Computed values

[r2SCAN] Mo (space group Im-3m), free-standing 0.63 nm thick (100) film, 4 atomic layers, with 10.1 Cl atoms/nm² adsorbed in an ordered layer on the top face: adsorbate height h_Cl measured from the film's topmost atom = 1.86 Å, smallest Cl adatom–Mo nearest-neighbour separation = 2.40 Å
[r2SCAN] NiAl (space group Pm-3m), free-standing 1.21 nm thick (110) film, 6 atomic layers, with 8.6 Cl atoms/nm² adsorbed in an ordered layer on the top face: adsorbate height h_Cl measured from the film's topmost atom = 1.73 Å, smallest Cl adatom–Ni nearest-neighbour separation = 2.31 Å, smallest Cl adatom–Al nearest-neighbour separation = 2.42 Å, shortest distance from adsorbed Cl to Cl = 2.86 Å